Q: What does rev-vdW-DF2 with HSE06 band edges give for the point defect N_O in YAG (Y₃Al₅O₁₂) (Δμi = 0 for all elements, relative to the elemental phases) (remark: not checked against measurements)?
A: The defect formation energy at mid-gap is 5.25 eV and the equilibrium charge state for a mid-gap Fermi level is -1 e.

Q: What does DLPNO-CCSD(T)/CBS//B3LYP-D4 plus ωB97M-V/SMD solvation give for the aqueous cleavage of the Si-N bond of Si(NH2)2(OH)-NHSiH3 (a cluster model of silicon nitride) by F⁻ (3 further explicit waters, etchant at 1 mol/L, associative path) (remark: this method missed its lab check; the change with temperature is unreliable; ωB97M-V's Si-N barriers are far below those from measured etch rates)?
A: The log₁₀(k_TST/s⁻¹) per bond (80 °C, [etchant] = 1 M) is -0.2.

Q: What does HSE06-D3(BJ)//r2SCAN+rVV10 give for the reaction Al* + 3 F* → Al vacancy + AlF3(g) at a top Al atom (originally bonded to 5 F) on α-AlF₃(112̄0) (1.39 nm² surface cell) (remark: not checked against measurements)?
A: The ΔE_des of the etch product is 3.91 eV.

Task: estimate the LAK on r2SCAN geometries result for an O atom (neighbours Ga at 1.85 Å (which has 3 O), Zn at 2.02 Å (4 O), In at 2.03 Å (4 O); 3.4 Å from the defect) at an O vacancy (charge +1; the missing O was bonded to 2 In, 1 Ga and 1 Zn; nearest metals Ga at 1.8 Å, Zn at 2.3 Å, In at 2.4 Å, In at 3.1 Å and Ga at 3.7 Å) in a-InGaZnO₄ (low density, 5.24 g/cc) (remark: a learned potential made the glass; this form is never the stable one in HSE06).
Answer: local s spin magnetization inside the PAW sphere 0.008 electrons and p-orbital spin population in the atom's PAW sphere 0.045 electrons

Task: estimate the ωB97M-V//ωB97X-D3(BJ) result for the dissociation of RuO₃F into RuO₃ and F in the gas phase (remark: not checked against measurements).
Answer: bond dissociation energy at 0 K 2.85 eV

Task: estimate the HSE result for As_Si–P_Si in low quartz (SiO₂) (charge -1, spin 1/2, about C1 symmetry, nucleus: As with 3 O at 1.82 to 2.07 Å, part of the defect and with the most spin) (remark: this charge is never the stable one; the isotropic part lacks core polarization; in a test radical the isotropic part was over 25% off the all-electron value).
Answer: ⁷⁵As A-tensor principal value closest to zero -370 MHz, ⁷⁵As principal hyperfine coupling constant of intermediate magnitude -390 MHz and ⁷⁵As hyperfine principal component Azz (largest in magnitude) 527 MHz

Task: estimate the r²SCAN result for a Ga dangling bond (backed by three As) with added H near the interface of HfO2 on GaAs(110) (d = 0.9 Å from interface 2 into GaAs, lower GaAs(110)/HfO₂ interface) (remark: one site in one model; this method missed its lab check).
Answer: d(Ga-H), q = 0 1.564 Å, harmonic-approximation Ga-H stretch wavenumber ν̃ at q = 0 1878 1/cm, anharmonic Ga–H stretching frequency, charge state 0 1810 1/cm, harmonic Ga-D stretch wavenumber at charge state 0 1338 1/cm and anharmonic Ga–D stretching-mode wavenumber (q = 0) 1303 1/cm

Q: What does r²SCAN give for a 3C-SiC crystal (F-43m) with 1.8×10²¹ boron atoms per cubic centimeter incorporated on 3.7% of its carbon sites (periodic charge-neutral doping, pristine r2SCAN lattice constants, SOC not included) (remark: not checked against measurements; its carriers are neither clearly free nor bound)?
A: The shift of the conduction band minimum on doping, referenced to the host atomic cores is 0.085 eV, the fraction of spectral weight preserved at the conduction band edge is 99 %, the CBM weight on B is 1.4 % and the conduction band edge spin splitting (minority minus majority) is 0.008 eV.

Q: What does r²SCAN give for an In atom (bonded to 5 O; 3.83 Å from the defect) at interstitial H (charge -1; as H on metal; nearest metals In at 1.7 Å, Zn at 2.3 Å, Ga at 3.0 Å, In at 3.4 Å and In at 3.4 Å) in amorphous In-Ga-Zn oxide (In:Ga:Zn = 2:1:1) (remark: such values missed their lab check, which had only other elements; a learned potential made the glass; usually not the lowest form at this charge)?
A: The indium-115 quadrupolar coupling C_Q is 142 MHz and the EFG asymmetry parameter η is 0.26.

Q: What does RPBE on r2SCAN geometries give for the nitrogen recoil atom in AlN (P6₃mc) (wurtzite, PKA bonded to 4 Al, 192-atom supercell at 0 K, launched away from a bonded neighbor about 3° off that bond axis, 68° from the direction to a bonded neighbor, 106° from the c axis, impact parameter 1.4 Å with the N atom 4.1 Å ahead, single trajectory at a PKA energy of 22.6 eV) (remark: not checked against measurements)?
A: The excess energy of the relaxed damaged cell over the undamaged cell is 9.29 eV.

Q: What does r2SCAN+rVV10 give for bis(acetylacetonato)dicarbonylruthenium adsorbed on bare TiSi₂(001) in the C54 phase (1.57 nm² supercell) (remark: a lower, reacted state exists; includes a rearrangement of the surface; the adsorbed molecule has a nearly broken bond; the slab has a lower form)?
A: The change in the surface-normal dipole moment per cell on adsorption, positive if its positive end is on the vacuum side is 0.35 e Å, the ΔΦ_ads is -0.43 eV, the zero-point energy correction to the adsorption energy is -0.06 eV and the entropy change on adsorption (harmonic approximation, 250 °C, 1 bar) is -276 J/(mol K).

Task: estimate the CCSD(T)//ωB97X-D3(BJ) result for the gas-phase ion-pair formation e⁻ + HfCp → Hf⁺ + Cp⁻ + e⁻ (remark: not checked against measurements; spin-contaminated; an atom's spin-orbit lowering may be too small).
Answer: thermodynamic threshold (T = 0 K) 8.99 eV